[DFT-r2SCAN] orthorhombic NiTeS (space group Pnma, orthorhombic): rms group velocity of electrons at the Fermi energy = 3.34 10⁵ m/s, plasma frequency along the a axis = 2.25 eV, ħω_p,b = 3.59 eV, c-axis plasma frequency = 2.55 eV
[rev-vdW-DF2] monoclinic Ta₃CsTe₃ (space group P2₁/m, monoclinic): ρ_calc = 8.20 g/cm3, ΔE vs. competing phases = 23 meV per atom, total density of states (TDOS) at EF = 0.59 per eV per atom
[DFT-r2SCAN] orthorhombic BiSnCs (space group Pnma, orthorhombic): ρ_calc = 5.29 g/cm3, ΔE vs. competing phases = 7 meV per atom, cohesion energy = 2.44 eV per atom
[DFT-r2SCAN] tetragonal Rh₅Sc₄Ca (space group P4/mmm, tetragonal): ρ_calc = 7.12 g/cm3, ΔE vs. competing phases = -3 meV per atom, cohesion energy = 5.47 eV per atom, total density of states (TDOS) at EF = 0.28 per eV per atom
[DFT-r2SCAN] orthorhombic GaCaC₃(010) (space group Pmmm, orthorhombic) (remark: perhaps lowered by a distortion): surface energy σ = 0.68 J/m2
[DD-r2SCANH with spin-orbit coupling] orthorhombic AlMgAsSe (space group Pmn2₁, orthorhombic): calculated Eg = 3.17 eV
[Eliashberg theory (on r2SCAN's linear response, with PBEsol's spin-orbit correction)] orthorhombic NbHf (space group Imma, orthorhombic), spin-orbit: if heavy: clean-limit coherence length (r2SCAN, with any SOC correction) = 13 nm, relative spread of the superconducting gap over the Fermi surface (r2SCAN, with any SOC correction) = 28 %, λ × mean-squared phonon energy from r2SCAN (SOC correction included, if any) = 238 meV²
[DFT-r2SCAN] rhombohedral ScYTe₂ (space group R-3m, rhombohedral): redness minus yellowness (a* − b*) = 28
[AMSET without the carriers' screening of phonons (r2SCAN's bands fitted to HSE06's, with spin-orbit coupling)] rhombohedral Nb₂Au₃Cu₃Te₈ (space group R3m, rhombohedral), temperature: 600, bands: hse06, carriers: holes, doping: 19: thermoelectric power from AMSET for 10¹⁹ holes/cm³ at 600 K = 363 μV/K
[the Boltzmann equation for a metal (on r2SCAN's electron-phonon coupling, with PBEsol's spin-orbit correction)] rhombohedral Zr₂HfB₆ (space group R-3m, rhombohedral), spin-orbit: if heavy: phonon-limited electrical resistivity at room temperature (r2SCAN, including any spin-orbit correction) = 5.43 micro-ohm cm, minimum over directions of the phonon-limited resistivity ρ at room temperature (r2SCAN, with SOC correction if any) = 5.09 micro-ohm cm, ratio of worst-direction to best-direction resistivity in r2SCAN, after any SOC correction = 1.23, electron mean free path λ at room temperature (r2SCAN, with any SOC correction) = 44.8 nm, electron transport relaxation time τtr at room temperature (Drude model, r2SCAN, incl. any SOC correction) = 44.2 fs, ρ(300 K) for 8 nm × 8 nm wire (r2SCAN, SOC-corrected where applicable) = 28.4 micro-ohm cm
[DFT-r2SCAN] hexagonal ordered Ba₀.₅Ca₀.₅Ga₂(10-12) (space group P6/mmm, hexagonal): surface energy σ = 0.74 J/m2
[HSEsol] monoclinic Ti₃ZnO₇ (space group Cc, monoclinic): calculated Eg = 3.99 eV
[phonons at Γ and the response to a field (r2SCAN+rVV10)] CuAuGaAlTe4 (space group I-4), temperature: 600, bands: hse06, carriers: holes, doping: 19: total (electronic + ionic) dielectric constant passed to AMSET = 13.4, effective phonon energy for polar optical scattering = 20 meV
[Boltzmann equation in r2SCAN] orthorhombic Si₁₆BC₁₄N (space group Pmm2, orthorhombic), temperature: 300, grain: 20: BTE-calculated mean phonon thermal conductivity κph at room temperature using the r²SCAN functional = 266.11 W/(m K), smallest principal value of the lattice thermal conductivity tensor at room temperature from the Boltzmann transport equation with r²SCAN = 255.69 W/(m K), max/min LTC anisotropy at room temperature (DFT-r2SCAN + BTE) = 1.06, mean phonon Γ/ω at room temperature (r2SCAN BTE) = 0.16 %, r²SCAN κl,avg at room temperature and grain size d = 20 nm = 25.6 W/(m K)
[r2SCAN+rVV10] rhombohedral CaGe₃Te₄ (space group R3m, rhombohedral): shear modulus = 20 GPa, Young's modulus (Y) = 51 GPa
[at 0 K, r2SCAN] triclinic Ti₂Al₂BiAgY₂O₁₂ (space group P1, triclinic): largest linear electro-optic coefficient at constant strain = 16.31 pm/V, max. n³r^S = 204.7 pm/V, largest clamped electro-optic figure of merit n³r/ε with ε along the field = 5.31 pm/V